{"formula": "TiHf2NbC2", "sg": "Pm, #6", "xc": "DFT-PBEsol", "heat of formation [eV per atom]": -0.65}
{"formula": "MgP2", "sg": "Pna21, #33", "xc": "r²SCAN+D3(BJ)-ATM", "remark": "doubtful: it includes the strain energy of another functional's geometry", "heat of formation [eV per atom]": -0.46}
{"formula": "In2BiSe", "sg": "R-3m, #166", "xc": "OFR2", "heat of formation [eV per atom]": -0.22}
{"formula": "HfTi2Au2NiAl3", "sg": "Amm2", "xc": "DFT-HSE06", "heat of formation [eV per atom]": -0.57}
{"formula": "Re2SSeTe2", "sg": "P3m1, #156", "xc": "DFT-PBEsol", "remark": "doubtful: it includes the strain energy of another functional's geometry", "heat of formation [eV per atom]": 0.10}
{"formula": "TiVCo2Bi2", "sg": "P-4m2, #115", "xc": "BLYP", "heat of formation [eV per atom]": -0.02}
{"formula": "WIr7", "sg": "Fm-3m, #225", "xc": "rSCAN", "heat of formation [eV per atom]": -0.14}
{"formula": "Ti2AlCu", "sg": "P4/mmm, #123", "xc": "DFT-PBEsol", "heat of formation [eV per atom]": -0.25}
{"formula": "Lu2InS", "sg": "R-3m, #166", "xc": "PET-OMat-S (machine-learned potential)", "heat of formation [eV per atom]": -1.14}
{"formula": "Pb6CdS7", "sg": "I4/mmm, #139", "xc": "PET-OMAD-S (machine-learned potential)", "heat of formation [eV per atom]": -0.54}
{"formula": "Fe3CoNi2Zn2N2", "sg": "Fmmm, #69", "xc": "DFT-HSE06", "heat of formation [eV per atom]": -0.13}
{"formula": "As2OSeS", "sg": "P1, #1", "xc": "DFT (LDA)", "remark": "doubtful: it includes the strain energy of another functional's geometry", "heat of formation [eV per atom]": -0.49}
{"formula": "Rb2In2SiGe3O12", "sg": "P1, #1", "xc": "r²SCAN+D3(BJ)", "remark": "doubtful: it includes the strain energy of another functional's geometry", "heat of formation [eV per atom]": -2.09}
{"formula": "Ga4B3As7", "sg": "R3m, #160", "xc": "MS1", "remark": "doubtful: it includes the strain energy of another functional's geometry", "heat of formation [eV per atom]": -0.04}
{"formula": "Co8N", "sg": "Fm-3m, #225", "xc": "MACE-MPA-0 (machine-learned potential)", "heat of formation [eV per atom]": 0.07}
{"formula": "Cs2Ca2AsSb", "sg": "P4mm", "xc": "DFT-r2SCAN", "heat of formation [eV per atom]": -1.03}
{"formula": "BaMg2S3", "sg": "Immm, #71", "xc": "WC", "remark": "doubtful: it includes the strain energy of another functional's geometry", "heat of formation [eV per atom]": -1.69}
{"formula": "InGa2AlAs4", "sg": "Amm2, #38", "xc": "DFT-r2SCAN", "heat of formation [eV per atom]": -0.46}
{"formula": "Zr2NiAl", "sg": "Pmm2", "xc": "PET-OMat-S (machine-learned potential)", "heat of formation [eV per atom]": -0.33}
{"formula": "Ti2IrAl3", "sg": "R-3m, #166", "xc": "SevenNet-0 (machine-learned potential)", "heat of formation [eV per atom]": -0.69}
{"formula": "In2Ga2AlAs2Sb3", "sg": "Cm, #8", "xc": "DFT-HSE06", "heat of formation [eV per atom]": -0.30}
{"formula": "CdHg2SeTe2", "sg": "P3m1", "xc": "DFT-HSE06", "heat of formation [eV per atom]": -0.37}
{"formula": "WSi3C4", "sg": "Amm2, #38", "xc": "DFT (LDA)", "remark": "doubtful: it includes the strain energy of another functional's geometry", "heat of formation [eV per atom]": 0.19}
{"formula": "BaTaRuAs2", "sg": "I-4m2, #119", "xc": "DFT-PBEsol", "heat of formation [eV per atom]": -0.66}